Calculated properties

With DFT (PBEsol), we obtain for CaGa<sub>2</sub>Ni<sub>2</sub> in I4/mmm a density of states within about 0.2 eV of the Fermi level of 0.605 states/eV per atom, a shear modulus (Hill average) of 28.88 GPa, a Young's modulus (Hill average) of 78.83 GPa, an elastic constant C11 of 138.2 GPa, an elastic constant C12 of 58.55 GPa and an elastic constant C13 of 89.02 GPa. With DFT (r2SCAN), we obtain for Co<sub>2</sub>Ge<sub>2</sub>MoSiTi<sub>3</sub> in Pm (remark: doubtful: the cell and its end members may not have kept one structure) an energy of mixing from Ti3MoCo2Si3 and Ti3MoCo2Ge3 in the Amm2 structure of 12.47 meV/atom. With r2SCAN+SOC, we obtain for the point defect In<sub>Si</sub> (next to 4 Mo, 6 Si and 2 W) in MoSi<sub>4</sub>TiW<sub>2</sub> in Pmm2 (1 of 16 replaced) a density of states within about 0.4 eV of the Fermi level of 0.474 states/eV per atom. Calculations on a (010)-oriented surface of ordered Hg<sub>0.4</sub>Zn<sub>0.6</sub>S<sub>0.8</sub>Se<sub>0.2</sub> in Cm (3.9 Å thick layer) with BEEF-vdW yield an ionization potential of 6.11 eV. With r2SCAN+D3(BJ), we obtain for the neutral point defect V<sub>Si</sub> (site 4 of 6) in C<sub>7</sub>GeSi<sub>8</sub> in Pmm2 (relative to the pure elements, supercell of 32 atoms) a formation energy of 6.03 eV. With MACE-MPA-0 (machine-learned potential), we obtain for SrCa2PdAl3Ge2 in Amm2 a bulk modulus of 56 GPa. Calculations on Al<sub>2</sub>NbRu in P4/mmm with hybrid DFT (HSE06) yield an elastic constant C33 of 276.8 GPa, an elastic constant C44 of 123.8 GPa and a Poisson's ratio (Hill average) of 0.246. With DFT (PBEsol), we obtain for Br substituting for S (site 3 of 4) in Cd4Zn3S4Se3 in R3m (1 in 12) (remark: doubtful: it relaxed to a cell whose proportions differ from the given one's by over 8%) a substitution energy of 0.95 eV.